compound & case & theory & remark & isotropic ¹¹B hyperfine coupling a [MHz] & axial ¹¹B hyperfine coupling b (A∥ = a + 2b) [MHz] \\
\hline
cubic boron nitride & hydrogen at an interstitial site neighboring hydrogen at an interstitial site (H$_{i}$–H$_{i}$), charge +1, spin 1/2, about C3v symmetry, nucleus: B with 2 H at 1.31 to 1.42 Å and 3 N at 1.50 to 1.51 Å, 1.31 Å from the atom with the most spin & r2SCAN on HSE06 geometries & this charge is never the stable one; in a test radical the isotropic part was over 25% off the all-electron value & 66.1 & 27.1 \\